Relaxed structures from a DFT study of randomly placed W atoms on Cu sites in Cu (Fm-3m); 12.0 per 100 lattice sites

They can include metastable forms, forms that only their symmetry keeps from distorting, and reference structures, such as a clean host or a free molecule. Many lattices were held, and may come from another functional. Learned potentials proposed many of the starting structures, and made any amorphous part.

A periodic cell (183 Cu and 25 W atoms), relaxed in PBEsol with the lattice free:
208
Lattice="3.6324 -9.0451 9.0757 3.6418 -7.2138 -10.8724 12.7266 5.4198 -0.0127" pbc="T T T"
Cu 5.403 -7.237 -9.095
Cu 12.853 -3.701 -9.064
Cu 8.959 -3.612 -9.059
Cu 16.343 -3.637 -9.068
Cu 14.557 -1.807 -9.092
Cu 10.881 -5.498 -9.02
W 7.189 -5.408 -9.048
Cu 9.088 -9.045 -7.26
W 10.932 -3.565 -7.349
Cu 14.557 -3.64 -7.252
Cu 12.842 -1.775 -7.25
Cu 14.537 0.042 -7.296
W 5.463 -9.047 -7.188
Cu 3.545 -7.221 -7.248
Cu 7.328 -7.226 -7.224
Cu 10.904 -7.243 -7.236
Cu 5.406 -5.484 -7.167
Cu 16.294 -5.476 -7.246
Cu 9.102 -5.421 -7.232
Cu 12.757 -5.444 -7.21
Cu 7.308 -3.561 -7.161
W 5.47 -10.755 -5.468
Cu 10.906 -9.026 -5.467
Cu 9.146 -7.225 -5.454
Cu 12.69 -7.25 -5.452
Cu 7.322 -5.428 -5.475
Cu 5.419 -3.59 -5.505
Cu 12.764 -3.613 -5.459
Cu 7.24 -1.76 -5.455
Cu 10.963 -1.785 -5.488
Cu 12.75 0.006 -5.47
Cu 9.119 -10.84 -5.447
Cu 7.424 -9.029 -5.362
W 5.44 -7.352 -5.388
Cu 16.343 -7.225 -5.432
Cu 14.504 -5.463 -5.427
Cu 3.559 -5.409 -5.445
Cu 10.923 -5.43 -5.449
Cu 9.145 -3.598 -5.442
Cu 16.207 -3.643 -5.372
Cu 14.539 -1.793 -5.435
Cu 7.296 -3.631 -3.779
Cu 14.482 -7.231 -3.656
W 5.439 -5.425 -3.665
Cu 9.144 -5.407 -3.651
Cu 12.681 -5.442 -3.653
Cu 3.576 -3.607 -3.673
Cu 10.953 -3.603 -3.669
Cu 5.371 -1.791 -3.718
Cu 9.141 -1.795 -3.748
Cu 12.752 -1.805 -3.663
Cu 7.24 0.045 -3.722
Cu 11.002 0.021 -3.675
Cu 9.134 -12.608 -3.624
Cu 7.334 -10.846 -3.63
Cu 10.908 -10.794 -3.646
Cu 9.171 -9.011 -3.617
Cu 12.664 -8.995 -3.635
Cu 16.339 -8.956 -3.628
Cu 3.534 -7.263 -3.554
Cu 7.374 -7.209 -3.613
Cu 10.901 -7.215 -3.631
Cu 18.2 -7.2 -3.629
Cu 16.303 -5.45 -3.614
Cu 14.466 -3.631 -3.618
Cu 14.513 0 -3.628
Cu 12.755 1.818 -3.615
Cu 14.472 -10.784 -3.545
Cu 5.415 -9.081 -3.518
Cu 9.041 -14.469 -1.871
Cu 10.935 -12.594 -1.867
Cu 16.405 -10.799 -1.89
W 7.225 -1.777 -1.867
Cu 7.302 -12.588 -1.819
Cu 5.444 -10.866 -1.796
Cu 9.142 -10.812 -1.819
Cu 12.655 -10.746 -1.809
W 7.305 -9.031 -1.811
Cu 10.885 -9.007 -1.787
W 18.256 -9.017 -1.831
Cu 14.539 -8.939 -1.84
Cu 12.668 -7.259 -1.799
Cu 5.438 -7.228 -1.792
Cu 9.149 -7.197 -1.778
Cu 16.378 -7.204 -1.795
Cu 3.556 -5.461 -1.789
Cu 7.336 -5.504 -1.778
Cu 10.926 -5.421 -1.81
W 14.459 -5.45 -1.789
W 5.492 -3.675 -1.835
Cu 16.311 -3.66 -1.801
Cu 1.853 -3.622 -1.805
Cu 12.674 -3.629 -1.814
W 9.056 -3.504 -1.784
Cu 14.455 -1.853 -1.805
Cu 3.632 -1.84 -1.811
Cu 11.062 -1.795 -1.839
W 9.143 -0.079 -1.805
Cu 5.346 -0.004 -1.822
Cu 12.783 0.003 -1.814
Cu 10.996 1.755 -1.826
Cu 12.802 3.584 -1.826
W 14.514 -12.653 -1.697
W 10.944 3.57 -0.056
Cu 7.282 -14.446 0.036
W 9.176 -12.672 -0.003
Cu 7.27 -10.805 0.017
Cu 10.922 -10.772 0.024
W 14.58 -10.836 -0.023
Cu 5.448 -9.024 -0.004
Cu 9.102 -9.019 0.026
Cu 12.703 -8.98 0.022
Cu 16.418 -8.985 -0.029
W 3.577 -7.259 0.025
Cu 7.285 -7.225 0.044
Cu 10.891 -7.202 0.039
Cu 14.537 -7.246 0.01
Cu 18.218 -7.189 0.006
Cu 9.114 -5.42 0.042
Cu 12.692 -5.44 0.046
Cu 16.357 -5.403 0.003
Cu 3.611 -3.642 0.026
Cu 14.483 -3.636 0.034
Cu 1.841 -1.842 0.027
W 9.17 -1.772 0.035
Cu 12.735 -1.814 0.047
Cu 0.053 -0.033 -0.037
Cu 3.612 -0.048 0.004
Cu 14.512 -0.019 0.01
Cu 9.117 1.721 0.032
Cu 5.384 1.766 -0.017
Cu 12.806 1.811 0.008
Cu 5.437 -5.458 0.051
Cu 7.235 -3.674 0.097
Cu 10.993 -3.653 0.073
Cu 5.412 -1.802 0.059
Cu 7.198 0.025 0.072
Cu 11.045 0.051 0.053
Cu 7.266 -12.631 1.811
Cu 5.452 -10.789 1.787
Cu 9.099 -10.813 1.822
Cu 12.697 -10.795 1.841
Cu 7.277 -9.019 1.791
Cu 10.889 -9.009 1.811
Cu 14.613 -8.991 1.822
Cu 5.445 -7.247 1.821
Cu 9.066 -7.223 1.814
Cu 12.757 -7.198 1.784
Cu 16.361 -7.181 1.75
Cu 3.622 -5.434 1.834
Cu 7.25 -5.438 1.828
Cu 10.903 -5.42 1.841
Cu 14.55 -5.417 1.793
Cu 1.825 -3.661 1.826
Cu 9.089 -3.65 1.822
Cu 5.434 -3.64 1.808
Cu 16.349 -3.623 1.836
Cu 3.642 -1.831 1.808
Cu 7.239 -1.816 1.841
Cu 5.443 -0.04 1.849
Cu 12.764 -0.008 1.848
Cu 10.944 1.754 1.837
Cu 12.743 -3.619 1.865
Cu 10.987 -1.784 1.867
Cu 14.517 -1.823 1.856
Cu 9.1 0.021 1.895
Cu 10.898 -7.211 3.544
Cu 7.26 -10.806 3.574
Cu 5.47 -9.025 3.603
Cu 9.058 -9.017 3.595
W 12.764 -8.976 3.593
Cu 3.658 -7.219 3.622
Cu 7.254 -7.233 3.598
Cu 14.631 -7.199 3.602
W 18.129 -7.178 3.592
Cu 5.48 -5.438 3.612
Cu 9.027 -5.393 3.573
Cu 12.763 -5.449 3.581
Cu 16.346 -5.385 3.615
Cu 3.723 -3.661 3.611
Cu 7.232 -3.601 3.595
Cu 10.881 -3.58 3.567
Cu 14.539 -3.605 3.646
Cu 9.065 -1.816 3.577
Cu 14.557 -0.009 3.635
Cu 12.731 -1.787 3.669
Cu 10.892 -0.046 3.654
Cu 7.227 -9.05 5.424
Cu 5.501 -7.209 5.431
W 9.078 -7.186 5.447
Cu 12.776 -7.2 5.41
Cu 3.681 -5.428 5.423
Cu 7.253 -5.378 5.426
W 10.876 -5.41 5.441
Cu 9.038 -3.575 5.406
W 16.402 -3.603 5.444
Cu 10.845 -1.82 5.434
Cu 5.472 -10.841 5.457
Cu 14.567 -5.452 5.469
W 12.657 -3.648 5.473
Cu 14.564 -1.76 5.45
Cu 3.689 -7.18 7.222
Cu 14.573 -3.617 7.229
Cu 5.497 -9.053 7.269
Cu 10.882 -7.324 7.292
Cu 7.226 -7.226 7.272
Cu 12.73 -5.542 7.281
Cu 9.032 -5.384 7.296

A periodic cell (183 Cu and 25 W atoms), relaxed in PBEsol with the lattice free:
208
Lattice="3.6029 -7.25 -10.908 -10.8551 3.6079 -7.276 7.2493 10.8835 -3.6271" pbc="T T T"
Cu -1.825 3.638 -20.052
Cu 0.026 5.381 -20.006
Cu -1.901 1.834 -18.289
Cu -5.385 -1.745 -18.185
Cu -3.584 -0.002 -18.188
Cu -3.61 3.638 -18.227
Cu -0.039 3.642 -18.241
Cu -1.806 5.424 -18.215
Cu 1.79 5.417 -18.204
Cu 5.383 5.427 -18.158
Cu 0.018 7.237 -18.157
Cu -1.899 -0.064 -16.361
Cu -3.57 1.794 -16.369
W -0.149 1.81 -16.426
Cu 3.675 1.823 -16.365
Cu 1.819 3.613 -16.427
Cu -1.929 3.691 -16.401
Cu -0.01 5.405 -16.394
Cu -3.621 5.46 -16.365
Cu -1.787 7.2 -16.387
Cu 1.761 7.25 -16.357
Cu -0.012 9.055 -16.372
Cu -5.438 -3.631 -16.321
Cu -3.662 -1.816 -16.335
Cu -7.173 -1.716 -16.301
Cu -5.37 0.011 -16.348
W 1.692 0.108 -16.287
Cu 5.426 3.634 -16.341
W 3.574 5.412 -16.345
Cu -5.354 1.77 -14.555
W -0.028 3.507 -14.559
Cu 7.23 3.655 -14.568
Cu -1.86 5.442 -14.551
Cu -0.029 7.198 -14.569
Cu 3.578 7.273 -14.554
Cu -1.758 8.997 -14.559
Cu 1.738 9.057 -14.576
Cu -3.676 -3.642 -14.532
Cu -0.057 -3.645 -14.529
Cu -1.898 -1.862 -14.506
Cu -5.441 -1.808 -14.511
Cu 1.787 -1.807 -14.539
Cu -0.167 -0.068 -14.489
Cu -7.2 0.024 -14.545
Cu -3.648 -0.049 -14.511
Cu 3.714 -0.032 -14.529
Cu -1.952 1.763 -14.473
W 1.815 1.808 -14.456
Cu 5.445 1.797 -14.541
Cu -3.634 3.623 -14.535
Cu 3.688 3.599 -14.519
Cu -5.368 5.447 -14.542
Cu 1.786 5.41 -14.534
Cu 5.446 5.45 -14.539
Cu -3.592 7.251 -14.536
Cu -8.995 0.01 -12.763
Cu 7.252 1.821 -12.763
Cu 5.479 3.608 -12.75
W 9.13 3.689 -12.775
Cu 3.674 5.449 -12.784
Cu 7.262 5.444 -12.784
Cu 5.374 7.331 -12.781
Cu -0.05 -5.393 -12.729
Cu -1.852 -3.634 -12.695
Cu 1.79 -3.624 -12.742
Cu -3.685 -1.854 -12.721
W -0.03 -1.816 -12.683
W 3.66 -1.842 -12.711
Cu 1.836 -0.051 -12.666
Cu -5.462 -0.028 -12.73
Cu -1.933 -0.047 -12.691
Cu 5.474 -0.01 -12.713
Cu -0.108 1.719 -12.653
Cu -7.218 1.779 -12.726
Cu -3.683 1.783 -12.694
Cu 3.74 1.773 -12.696
Cu -5.379 3.611 -12.711
Cu -1.916 3.617 -12.722
Cu 1.882 3.691 -12.684
Cu -0.041 5.441 -12.73
Cu -3.639 5.461 -12.734
Cu -1.811 7.206 -12.736
Cu -5.38 7.273 -12.718
W 1.792 7.26 -12.726
Cu -3.522 8.972 -12.682
Cu -0.059 9.051 -12.736
Cu -1.774 10.865 -12.698
Cu 1.764 -5.32 -10.967
Cu -0.063 3.669 -11.04
Cu 1.901 5.384 -10.966
Cu -0.085 7.276 -10.963
W 3.598 -7.165 -10.866
Cu -0.028 -3.595 -10.862
Cu 3.662 -3.636 -10.884
Cu -1.878 -1.807 -10.901
Cu 5.5 -1.822 -10.889
Cu -0.052 -0.054 -10.877
Cu -7.285 -0.027 -10.927
Cu -3.696 -0.047 -10.929
Cu 3.687 -0.029 -10.863
Cu -9.007 1.84 -10.911
Cu -5.478 1.763 -10.935
Cu -1.888 1.793 -10.926
W 1.798 1.805 -10.901
Cu 5.492 1.804 -10.915
Cu -7.174 3.605 -10.925
Cu -3.681 3.628 -10.915
Cu 3.693 3.571 -10.927
Cu 7.249 3.598 -10.901
Cu -1.878 5.44 -10.936
Cu -5.408 5.459 -10.93
W 5.486 5.479 -10.907
Cu 9.093 5.468 -10.876
Cu -3.602 7.24 -10.883
W 7.181 7.213 -10.893
Cu 3.648 7.298 -10.945
Cu -5.386 9.029 -10.861
Cu -1.818 9.056 -10.871
Cu 1.779 9.098 -10.916
Cu -3.549 10.849 -10.873
Cu -0.018 10.844 -10.879
Cu -1.749 12.669 -10.867
Cu 1.841 -1.838 -10.845
Cu 1.827 -3.621 -9.073
Cu -3.675 -1.768 -9.122
Cu -0.021 -1.797 -9.084
Cu 3.683 -1.843 -9.099
Cu -5.518 -0.062 -9.126
Cu -1.826 -0.008 -9.095
Cu 1.843 -0.032 -9.054
Cu 5.52 -0.006 -9.101
Cu -7.235 1.773 -9.097
W -3.692 1.762 -9.109
Cu 3.687 1.792 -9.098
W 0.025 1.922 -9.111
Cu -5.438 3.629 -9.109
Cu -1.948 3.631 -9.129
Cu 5.438 3.593 -9.078
Cu -8.963 3.651 -9.118
Cu 1.953 3.672 -9.092
Cu -3.656 5.432 -9.117
W 0.016 5.426 -9.104
Cu 3.655 5.418 -9.069
Cu -7.167 5.454 -9.105
Cu -5.421 7.243 -9.109
Cu -1.846 7.246 -9.08
W 1.798 7.216 -9.135
Cu 5.322 7.301 -9.067
Cu -0.022 9.031 -9.09
Cu -3.625 9.077 -9.083
Cu 3.609 9.134 -9.059
Cu -1.782 10.861 -9.074
Cu 7.298 5.357 -9.047
Cu 1.772 10.819 -9.049
Cu 0.019 12.665 -9.045
Cu -3.692 7.221 -7.354
Cu 1.847 -1.8 -7.299
Cu -1.823 -1.749 -7.278
Cu -3.677 -0.055 -7.285
Cu 0.023 0.014 -7.286
W 3.715 -0.02 -7.264
Cu -5.493 1.758 -7.261
Cu -3.676 3.643 -7.261
Cu -5.42 5.447 -7.262
Cu 5.42 5.359 -7.316
Cu 3.561 7.235 -7.254
W 7.256 7.268 -7.26
Cu -1.804 9.068 -7.338
Cu 0.014 10.841 -7.282
Cu -1.865 1.784 -7.247
Cu 1.868 1.794 -7.236
W -7.221 3.636 -7.247
Cu 3.664 3.582 -7.245
W -0.03 3.658 -7.25
Cu 1.883 5.421 -7.212
Cu -1.908 5.468 -7.244
Cu -0.011 7.25 -7.22
W 5.459 9.03 -7.18
Cu 1.814 9.057 -7.238
Cu 3.595 10.904 -7.206
Cu 0.047 -1.745 -5.497
Cu 1.86 0.003 -5.452
W -3.655 1.756 -5.462
Cu 3.704 1.829 -5.452
Cu 1.856 3.619 -5.467
Cu 1.835 7.238 -5.451
W 5.492 7.204 -5.475
Cu -1.788 -0.001 -5.443
Cu -0.013 1.783 -5.427
Cu -5.453 3.617 -5.41
Cu -1.881 3.638 -5.418
Cu -3.682 5.415 -5.417
Cu 3.638 5.403 -5.45
Cu 0.003 5.465 -5.404
Cu 3.561 9.085 -5.393
Cu 7.346 9.123 -5.353
Cu 5.426 10.955 -5.423
Cu 0.012 3.625 -3.684
Cu 1.857 5.41 -3.67
Cu 5.422 9.049 -3.674
Cu 0.048 0.016 -3.599
Cu -1.811 1.801 -3.627
W 1.878 1.851 -3.65
Cu 3.692 3.659 -3.649
Cu 3.605 7.226 -3.628
Cu 3.618 5.448 -1.859
Cu 0.027 1.879 -1.84
Cu 1.884 3.645 -1.82

A periodic cell (183 Cu and 25 W atoms), relaxed in PBEsol with the lattice free:
208
Lattice="-0.0146 7.2702 10.879 0.0174 -10.8721 7.2305 14.5196 -0.0251 -0.0027" pbc="T T T"
Cu 3.703 -1.795 1.79
W 7.382 -1.819 1.8
W 10.755 -1.803 1.785
Cu 14.484 -1.739 1.768
Cu 1.822 0.004 1.808
Cu 5.456 0.014 1.804
Cu 12.669 0.018 1.804
Cu 9.068 0.105 1.801
Cu 5.455 -5.42 3.617
Cu 3.663 -3.579 3.58
W 14.504 -3.553 3.599
Cu 1.917 -1.751 3.565
Cu 5.465 -1.785 3.632
Cu 12.613 -1.753 3.597
Cu 3.68 -0.004 3.606
Cu 7.273 0.046 3.649
Cu 14.512 -0.038 3.614
Cu 12.68 1.768 3.635
Cu 9.092 -5.486 3.668
W 12.72 -5.434 3.678
Cu 7.258 -3.636 3.714
Cu 10.896 -3.625 3.683
Cu 10.85 0.045 3.674
Cu 1.804 1.745 3.656
Cu 5.477 1.762 3.656
Cu 9.065 1.811 3.668
Cu 9.075 -1.751 3.768
Cu 12.664 -7.352 5.425
Cu 1.859 -7.297 5.363
Cu 5.462 -7.307 5.403
Cu 9.095 -7.327 5.386
Cu 7.266 -5.506 5.391
W 0.061 -5.364 5.406
Cu 3.623 -5.442 5.368
Cu 9.094 -3.652 5.428
Cu 5.398 -3.621 5.394
W 0.005 -1.847 5.428
Cu 7.235 -1.784 5.422
Cu 3.67 -1.736 5.437
Cu 1.835 -0.016 5.436
Cu 12.688 -0.002 5.425
Cu 3.671 1.744 5.407
Cu 14.498 1.747 5.431
Cu 12.674 3.604 5.429
Cu 10.88 -5.488 5.465
Cu 12.599 -3.603 5.54
Cu 1.97 -3.539 5.457
Cu 10.888 -1.794 5.461
Cu 5.479 0.002 5.451
Cu 9.05 0.037 5.484
Cu 7.261 1.802 5.498
Cu 10.877 1.844 5.459
Cu 5.473 3.582 5.465
Cu 9.061 3.591 5.471
Cu 7.288 -7.352 7.145
Cu 5.355 -5.49 7.103
Cu 14.51 -10.879 7.22
Cu 1.852 -9.126 7.191
Cu 5.449 -9.119 7.16
Cu 9.088 -9.088 7.176
Cu 12.692 -9.121 7.231
Cu 3.613 -7.292 7.166
Cu 10.894 -7.33 7.231
W 0.024 -7.233 7.247
Cu 9.093 -5.529 7.171
Cu 1.934 -5.36 7.25
W 7.213 -3.707 7.225
Cu 3.704 -3.555 7.232
Cu 5.474 -1.779 7.248
Cu 9.051 -1.815 7.239
Cu 12.713 1.861 7.232
Cu 14.489 3.669 7.189
Cu 12.65 -5.45 7.267
Cu 0.018 -3.604 7.32
Cu 10.813 -3.64 7.254
Cu 12.677 -1.845 7.297
Cu 1.86 -1.746 7.288
Cu 14.435 -0.051 7.276
Cu 3.686 0.019 7.282
Cu 7.27 -0.002 7.251
W 10.908 0.037 7.255
W 1.799 1.791 7.343
Cu 5.465 1.792 7.26
Cu 9.056 1.84 7.273
W 3.579 3.586 7.251
Cu 7.239 3.619 7.265
Cu 10.87 3.623 7.271
Cu 3.624 -9.134 9.049
Cu 7.257 -9.094 9.023
Cu 10.908 -9.087 9.041
Cu 9.07 -7.351 9.042
W 5.446 -7.301 9.014
W 7.2 -5.517 9.006
Cu 3.732 -5.377 9.028
Cu 1.868 -3.595 9.048
Cu 7.255 -1.808 9.046
Cu 10.85 -1.811 9.041
Cu 9.051 0.013 9.04
Cu 7.264 1.836 9.037
Cu 5.466 3.634 9.049
Cu 7.232 5.447 9.033
Cu 3.654 5.452 9.047
Cu 14.515 -9.132 9.078
Cu 12.692 -7.289 9.066
W 1.833 -7.221 9.1
W 10.83 -5.499 9.075
Cu 14.455 -5.408 9.076
Cu 12.657 -3.655 9.051
Cu 5.451 -3.586 9.108
Cu 9.065 -3.614 9.077
Cu 0.023 -1.801 9.061
W 3.698 -1.767 9.118
Cu 5.518 0.041 9.089
Cu 12.697 0.021 9.079
Cu 10.886 1.852 9.063
W 14.508 1.882 9.08
Cu 9.056 3.626 9.057
Cu 12.661 3.673 9.063
Cu 1.801 3.761 9.147
Cu 14.463 5.413 9.06
Cu 10.867 5.455 9.056
Cu 1.855 -0.013 9.196
Cu 3.707 1.796 9.153
Cu 9.036 5.507 10.714
W 1.843 -5.447 10.848
Cu 14.504 -3.642 10.844
W 12.676 -1.822 10.847
Cu 9.049 1.802 10.825
Cu 7.233 3.617 10.809
Cu 10.878 3.62 10.799
Cu 5.479 5.472 10.848
Cu 7.277 -7.338 10.926
Cu 10.895 -7.317 10.867
Cu 14.455 -7.316 10.896
Cu 5.434 -5.459 10.931
Cu 9.041 -5.497 10.917
Cu 12.688 -5.461 10.879
Cu 7.246 -3.661 10.887
Cu 10.864 -3.668 10.892
Cu 3.686 -3.633 10.882
Cu 1.813 -1.865 10.88
Cu 5.552 -1.802 10.903
W 9.034 -1.797 10.889
Cu 3.731 0.021 10.936
Cu 10.865 0.046 10.869
Cu 14.494 -0.016 10.856
Cu 7.27 0.051 10.865
Cu 12.65 1.837 10.924
Cu 1.853 1.902 10.871
Cu 5.495 1.86 10.888
Cu 3.699 3.698 10.851
Cu 14.484 3.708 10.918
Cu 1.813 5.483 10.944
Cu 12.657 5.496 10.853
Cu 3.655 7.234 10.873
Cu 3.718 -7.304 10.958
Cu 1.788 -7.267 12.615
Cu 3.704 -1.905 12.605
Cu -0.001 1.862 12.604
Cu 3.701 1.924 12.628
Cu 1.862 3.682 12.632
Cu 12.612 3.691 12.631
Cu 7.256 -5.49 12.683
Cu 10.88 -5.511 12.656
Cu 3.659 -5.424 12.688
Cu 14.485 -5.436 12.651
Cu 5.501 -3.655 12.686
Cu 9.022 -3.672 12.678
Cu 12.698 -3.65 12.661
Cu 1.811 -3.597 12.702
Cu 14.511 -1.864 12.669
Cu 7.26 -1.81 12.711
Cu 10.868 -1.796 12.689
W 1.869 0.009 12.679
Cu 5.521 0.002 12.669
Cu 12.737 0 12.67
Cu 9.035 0.055 12.695
Cu 7.22 1.819 12.717
Cu 10.871 1.773 12.678
Cu 5.478 3.682 12.694
W 9.066 3.651 12.681
Cu 1.804 -5.416 14.428
W 10.874 -3.665 14.449
Cu 3.675 -3.638 14.45
W 3.635 -0.032 14.362
Cu 1.865 1.901 14.444
Cu 9.056 -5.493 14.482
Cu 12.693 -5.471 14.469
Cu 5.487 -5.433 14.469
Cu 7.281 -3.651 14.467
Cu 14.472 -3.67 14.472
Cu 1.791 -1.882 14.487
Cu 5.481 -1.86 14.464
Cu 9.053 -1.801 14.454
Cu 12.696 -1.804 14.452
Cu 0.013 -0.012 14.476
Cu 7.243 0.01 14.487
Cu 10.859 -0.028 14.481
Cu 9.034 -3.599 16.237
Cu 7.25 -1.817 16.227
W 1.815 -3.668 16.288
Cu 5.469 -3.638 16.25
Cu 12.709 -3.618 16.266
Cu 3.653 -1.851 16.261
Cu 10.879 -1.822 16.257
Cu 14.507 -1.846 16.28
Cu 10.862 -3.576 18.041
Cu 7.255 -3.561 18.06
